Formula	Symmetry	Case	Theory	Result
Fe3(PO4)2·8H2O	C2/m	(20-1) surface, ending in 2 H over 2 O, 2 H, 2 O and P	r²SCAN+U+rVV10	outward relaxation of surface H atoms relative to the slab center 0.18 Å
Mn3Sn2	Pnma	(100) surface, ending in Sn over MnSn	DFT (r2SCAN)	outward relaxation of surface Sn atoms relative to the slab center 0.05 Å
Nb2CAs MAX phase	P63/mmc	(0001) surface, ending in half a plane of As over Nb	DFT (r2SCAN)	outward relaxation of surface As atoms relative to the slab center 0.01 Å
MnCo4Al5	P4/mmm	(101) surface, ending in CoAl over CoAl and MnAl	DFT (r2SCAN)	outward relaxation of surface Al atoms relative to the slab center 0.06 Å; outward relaxation of surface Co atoms relative to the slab center 0.02 Å
perovskite GaO3Y(100) slab	-	outermost layer 2 O, subsurface Y	DFT (r2SCAN)	outward relaxation of surface O atoms relative to the slab center -0.21 Å
tetragonal BN4Zr5(100) slab	No. 87	outermost layer half a plane of ZrB, subsurface ZrN	DFT (r2SCAN)	outward relaxation of surface Zr atoms relative to the slab center -0.13 Å; outward relaxation of surface B atoms relative to the slab center 0.03 Å
MnPt	P4/mmm	(100) surface, ending in half a plane of Mn over Pt	DFT (r2SCAN)	outward relaxation of surface Mn atoms relative to the slab center -0.09 Å
cubic tantalum aluminum carbide (Ta3Al2C)	No. 213	(110) surface plane, outermost layer 2 Ta, subsurface 2 Al	DFT (r2SCAN)	outward relaxation of surface Ta atoms relative to the slab center -0.20 Å
monoclinic KSm(SO4)2·H2O(110) slab	No. 14	outermost layer O, subsurface KO and KH	DFT (r2SCAN)	outward relaxation of surface O atoms relative to the slab center -0.09 Å
rhombohedral indium chromium fluoride (InCrF6)	No. 148	(01-12) surface plane, outermost layer F, subsurface 2 F	r²SCAN+U	outward relaxation of surface F atoms relative to the slab center -0.01 Å
orthorhombic CaAu2 intermetallic	No. 74	(001) surface plane, outermost layer Ca, subsurface 2 Au	DFT (r2SCAN)	outward relaxation of surface Ca atoms relative to the slab center -0.35 Å
BaAu2Sb2	P21/m	(100) surface, ending in Au over BaAuSb	r²SCAN+rVV10	outward relaxation of surface Au atoms relative to the slab center -0.36 Å
monoclinic magnesium hafnium zirconium nitride (Mg3Hf2ZrN6)	No. 12	(131) surface plane, outermost layer Mg3Hf2ZrN6, subsurface Mg3Hf2ZrN6	DFT (r2SCAN)	outward relaxation of surface N atoms relative to the slab center -0.02 Å; outward relaxation of surface Mg atoms relative to the slab center -0.05 Å; outward relaxation of surface Hf atoms relative to the slab center -0.08 Å; outward relaxation of surface Zr atoms relative to the slab center -0.04 Å
NdIrSi	P213	(100) surface, ending in Si over Nd	DFT (r2SCAN)	outward relaxation of surface Si atoms relative to the slab center -0.20 Å
cubic scandium tin carbide (Sc6Sn2C)	No. 225	(111) surface plane, outermost layer Sc3Sn, subsurface C	DFT (r2SCAN)	outward relaxation of surface Sc atoms relative to the slab center -0.01 Å; outward relaxation of surface Sn atoms relative to the slab center 0.04 Å
cubic terbium copper antimonide (Tb3Cu3Sb4)	No. 220	(110) surface plane, outermost layer half a plane of TbCu, subsurface Sb	DFT (r2SCAN)	outward relaxation of surface Tb atoms relative to the slab center -0.38 Å; outward relaxation of surface Cu atoms relative to the slab center -0.27 Å
triclinic zinc pyrovanadate (Zn2V2O7)	No. 2	(01-1) surface plane, outermost layer O, subsurface 2 O	DFT (r2SCAN)	outward relaxation of surface O atoms relative to the slab center -0.22 Å
zavaritskite (BiOF)	P4/nmm	(100) surface, ending in BiOF over BiOF	DFT (r2SCAN)	outward relaxation of surface Bi atoms relative to the slab center -0.09 Å; outward relaxation of surface O atoms relative to the slab center 0.15 Å; outward relaxation of surface F atoms relative to the slab center -0.47 Å
C18H14CuN8	P-1	(010) surface, ending in N over C (out of CH), N, H, H, C, C, H (out of CH), C, C, CNH, H, C and C	r²SCAN+rVV10	outward relaxation of surface N atoms relative to the slab center -4.41 Å
monoclinic AgAsSSe(010) slab	No. 6	outermost layer half a plane of AgSe, subsurface AsS	DFT (r2SCAN)	outward relaxation of surface Ag atoms relative to the slab center -1.12 Å; outward relaxation of surface Se atoms relative to the slab center -0.09 Å
CuSnF6	P-1	(10-1) surface, ending in half a plane of F over 2 F, CuSn, 2 F and 2 F	DFT (r2SCAN)	outward relaxation of surface F atoms relative to the slab center 0.10 Å
triclinic rubidium titanium bromide (RbTiBr3)	No. 2	(001) surface plane, outermost layer RbBr, subsurface 2 Br	r²SCAN+U+rVV10	outward relaxation of surface Br atoms relative to the slab center 0.03 Å; outward relaxation of surface Rb atoms relative to the slab center -0.37 Å
monoclinic La2LiO6Sb(10-1) slab	No. 14	outermost layer O, subsurface O	DFT (r2SCAN)	outward relaxation of surface O atoms relative to the slab center -0.37 Å
hexagonal tantalum nitride (Ta5N6)	No. 193	(10-10) surface plane, outermost layer half a plane of TaN2, subsurface Ta2N2	DFT (r2SCAN)	outward relaxation of surface N atoms relative to the slab center -0.04 Å; outward relaxation of surface Ta atoms relative to the slab center -0.15 Å